Calculated properties

crystal  space group  method  remark  net spin moment [μ_B/atom]
cubic Be3Mn4Si3O12Se  P-43n  GGA-PBEsol  not the ground state  0.87